A fluorine interstitial defect adjacent to vanadium on the silicon site in 4H-CSi (4H polytype, charge -1, spin 1/2, on the hexagonal site of Si, about Cs symmetry, nucleus: Si with 4 C at 1.85 to 1.90 Å, 3.1 Å from the atom with the most spin, mean of 2 alike) was studied in PBEsol on HSE06 geometries (remark: a mean over unlike nuclei or directions), where its ∫(ρ↑ − ρ↓) dV over the atom's Voronoi cell equals 0.011 electrons.
A selenium substitutional adjacent to a platinum substitutional (Se_Si–Pt_Si) in Si (charge 0, spin 1, about C3v symmetry, nucleus: Si with 4 Si at 2.36 Å, 5.94 Å from the atom with the most spin, mean of 6 alike) was studied in DD-PBE0 on HSE06 geometries (remark: the ground state is unsure; sensitive to the k-mesh), where its ∫(ρ↑ − ρ↓) dV over the atom's Voronoi cell equals 0.036 electrons.